Simulation summary

* Hf3Ti2S5Se5 [Cm]: r2SCAN+rVV10 mean distance from Hf to its 6 nearest neighbours 2.607 Å
* BaCd2Cs2Se4 [C2/m, no. 12]: hybrid DFT (HSE06) shortest distance between two atoms 2.592 Å
* Sc3ZnC [Cmcm]: DFT-PBEsol formation energy -0.4 eV/atom
* Ge3Ni2PdPtSi [Pm, no. 6]: MACE-MPA-0 (machine-learned potential) formation energy -0.4 eV/atom
* AlAu2Mn [P63/mmc, no. 194], neutral Al monovacancy, 32-atom simulation cell, with respect to the elemental phases: hybrid DFT (HSE06) (remark: doubtful: it includes the strain energy of another functional's geometry) formation energy 1.7 eV
* ScInS3 [P21/m], sheet, 1 layer: rVV10 mean electron effective mass 0.59 m_e
* Sc2C [R-3m], neutral Sc interstitial, 36-atom cell, Sc-rich: BEEF-vdW (remark: doubtful: it includes the strain energy of another functional's geometry) formation energy 3.6 eV
* Al2Cu2IrNiTi2 [P-4m2, no. 115], neutral Al on the Ir site, 32-atom host supercell: r2SCAN+rVV10 density of states within about 0.4 eV of the Fermi level 0.457 states/eV per atom
* Ca2Pd(10-10) surface [P-62m, no. 189], 6.8-Å-thick slab: DFT (r2SCAN) (remark: doubtful: the gap is so narrow that the bands may be crossed or inverted) computed smallest direct gap 0.081 eV
* Ga2GeIn2Te5 [Cm, no. 8]: DFT (r2SCAN) density of states within about 0.4 eV of the Fermi level 0.333 states/eV per atom
* O6OsRuSr(11-20) surface [P312, no. 149], 10.5-Å-thick slab: DFT (r2SCAN) net magnetic moment 0.2 μB/atom
* GaRh4Sc2Zn [P4/mmm, no. 123], neutral Sc on the Ga site, 32-atom host supercell: DFT (r2SCAN) density of states within about 0.4 eV of the Fermi level 0.304 states/eV per atom